{"formula": "tetragonal Y2Si3N4O3(100) surface", "sg": "P-42_1m", "case": "11.5 Å film", "xc": "DFT (PBE)", "ionisation energy [eV]": 4.5}